Computed values

a-InGaZnO4, O atom (neighbours Zn at 1.94 Å (which has 5 O), Ga at 2.00 Å (5 O), Zn at 2.05 Å (4 O), In at 2.11 Å (6 O); 2.43 Å from the defect) at interstitial H (charge -1; as H on metal; nearest metals Zn at 1.7 Å, Ga at 1.9 Å, In at 3.0 Å, In at 3.3 Å and Zn at 3.4 Å) by LAK ΔSCF on r2SCAN geometries (remark: not checked against measurements; a learned potential made the glass; usually not the lowest form at this charge; without the cell's charged background, about 0.2 eV higher per unit of positive charge) → O 1s chemical shift in binding energy, referenced to the average of all O sites in the defect-free film -0.57 eV
amorphous SiO2 with 4.1 OH per nm², O atom (in a molecule with no bond to the surface; bonded to C; accepting an H bond from O) of intact adsorbed CF3COOH, coverage 0.69 per nm² by PBEsol ΔSCF on r2SCAN+rVV10 geometries (remark: not checked against measurements; one small patch, and a learned potential made the glass; the surface is metastable, as it has a lower form) → O 1s CLS vs. C-bonded O in gas-phase CF3COOH -0.75 eV